Simulation summary

Crystal  Symmetry  Method  Result
Ti6N5  C2/m  r2SCAN  Ti 3d orbital occupancy per atom 2.6; occupied Ti 3d band centre relative to E_F -3.51 eV; N 2p orbital occupancy per atom 4.2; occupied N 2p band centre relative to E_F -5.71 eV
Ba2SnBr  C2/m  r2SCAN+rVV10  Br 4p orbital occupancy per atom 5.8; occupied Br 4p band centre relative to E_F -5.62 eV
ScTiCu4ZnGa  P4/mmm  r2SCAN  Zn 3d orbital occupancy per atom 9.9; occupied Zn 3d band centre relative to E_F -7.23 eV; Ga 4s orbital occupancy per atom 1.3; occupied Ga 4s band centre relative to E_F -7.39 eV; Ga 4p orbital occupancy per atom 3.0; occupied Ga 4p band centre relative to E_F -3.47 eV
AgAlSi3O8  P-1  r2SCAN  O 2p orbital occupancy per atom 5.2; occupied O 2p band center relative to the valence band maximum -3.85 eV
(C4H6O2N2)(C2H2O4)·2H2O  P-1  r2SCAN+rVV10  N 2p orbital occupancy per atom 3.6; occupied N 2p band center relative to the valence band maximum -4.80 eV
NbPdSn  P6_3/mmc  r2SCAN  Nb 4d orbital occupancy per atom 4.3; occupied Nb 4d band centre relative to E_F -2.30 eV; Pd 4d orbital occupancy per atom 9.3; occupied Pd 4d band centre relative to E_F -3.93 eV; Sn 5s orbital occupancy per atom 1.3; occupied Sn 5s band centre relative to E_F -8.57 eV
phi-AgIn2  -  r2SCAN  Ag 4d orbital occupancy per atom 9.7; occupied Ag 4d band centre relative to E_F -5.46 eV; In 5s orbital occupancy per atom 1.3; occupied In 5s band centre relative to E_F -4.93 eV; In 5p orbital occupancy per atom 1.9; occupied In 5p band centre relative to E_F -3.39 eV
MgSn  Pmmn  r2SCAN  Sn 5s orbital occupancy per atom 1.8; occupied Sn 5s band centre relative to E_F -7.13 eV; Sn 5p orbital occupancy per atom 3.3; occupied Sn 5p band centre relative to E_F -2.68 eV
HfNiPtAl  F-43m  r2SCAN  Hf 5d orbital occupancy per atom 3.1; occupied Hf 5d band centre relative to E_F -3.54 eV; Ni 3d orbital occupancy per atom 8.9; occupied Ni 3d band centre relative to E_F -1.94 eV; Pt 5d orbital occupancy per atom 8.9; occupied Pt 5d band centre relative to E_F -4.60 eV
GdTc3O12  R3c  r2SCAN  Gd 5d orbital occupancy per atom 1.0; occupied Gd 5d band center relative to the valence band maximum -2.51 eV; Gd 4f orbital occupancy per atom 7.1; occupied Gd 4f band center relative to the valence band maximum -1.89 eV; Tc 4d orbital occupancy per atom 4.2; occupied Tc 4d band center relative to the valence band maximum -3.95 eV
LaNiCuZn  R3m  r2SCAN  Cu 3d orbital occupancy per atom 9.7; occupied Cu 3d band centre relative to E_F -3.46 eV; Zn 3d orbital occupancy per atom 10; occupied Zn 3d band centre relative to E_F -7.41 eV
K2SnGeCl6  R3  r2SCAN+rVV10  K 3p orbital occupancy per atom 6.0; occupied K 3p band center relative to the valence band maximum -13.41 eV; Sn 5s orbital occupancy per atom 1.9; occupied Sn 5s band center relative to the valence band maximum -5.17 eV; Sn 5p orbital occupancy per atom 1.5; Ge 4s orbital occupancy per atom 1.9